## Sc6Mg2H11 (space group P3m1, #156), ISPIN = 1
r²SCAN results
average volume per atom: 11.0 Å^3/atom